DFT results

Task: estimate the r2SCAN meta-GGA result for ordered Rb0.5K0.5C [#9].
Answer: heat of formation 0.1 eV atom⁻¹